First-principles data

a-InGaZnO₄ at a low density of 5.24 g/cm³, O atom (bonded to 1 In, 1 Ga and 2 Zn; 2.68 Å from the defect) at an O vacancy (charge +2; the missing O was bonded to 1 In, 2 Ga and 1 Zn; nearest metals Ga at 1.9 Å, Ga at 2.0 Å, Zn at 2.1 Å, In at 2.5 Å and Zn at 3.7 Å); LAK on r²SCAN geometries (remark: such values missed their lab check; a learned potential made the glass; includes a lasting rearrangement of the glass); nuclear quadrupole coupling constant C_Q of ¹⁷O -2.34 MHz